Simulation summary

formula  case  theory  remark  ⁷¹Ga NMR quadrupolar coupling parameter C_Q [MHz]
a-InGaZnO$_{4}$ obtained at a quenching rate of 270 K ps⁻¹  Ga atom (bonded to 4 O; 3.47 Å from the defect) at an O vacancy holding one H (charge +1; as H on metal; the missing O was bonded to 1 In, 1 Ga and 2 Zn; nearest metals Ga at 1.9 Å, Zn at 2.0 Å, In at 2.1 Å, Zn at 2.6 Å and Ga at 3.5 Å)  HSE06 on r2SCAN geometries  such values missed their lab check; a learned potential made the glass  19.9